crystal  symmetry  method  result
Te2Se  #186  HSE06  theoretical Eg^dir 0.85 eV
Ga2SiTe  P-4m2  HSE06  theoretical Eg^dir 1.67 eV; density 4.73 g/cc; decomposition energy (negative if stable) 40 meV atom⁻¹
CaPO3F·2H2O  #2  HSE06+D3  theoretical Eg^dir 7.26 eV; density 2.42 g/cc; decomposition energy (negative if stable) 33 meV atom⁻¹
layered LiCrO2  R-3m  HSE06  theoretical Eg^dir 5.04 eV; density 4.35 g/cc; decomposition energy (negative if stable) -145 meV atom⁻¹
magnesium boron nitride  #194  HSE06  theoretical Eg^dir 2.53 eV
CdAlSbS  #29  HSE06  theoretical Eg^dir 1.93 eV
SrYScTe4  #10  HSE06  theoretical Eg^dir 1.02 eV; theoretical Eg (with SOC) 0.73 eV
NaLiB2N2H10  #2  HSE06  theoretical Eg^dir 5.72 eV
LiCdPS4  #82  HSE06  theoretical Eg^dir 4.33 eV
CsLiZnO2  #15  HSE06  theoretical Eg^dir 4.35 eV; theoretical Eg (with SOC) 4.35 eV
CH2ClF  P21  HSE06  theoretical Eg^dir 7.74 eV
CsCu2P  #141  HSE06  theoretical Eg^dir 1.84 eV; theoretical Eg (with SOC) 1.82 eV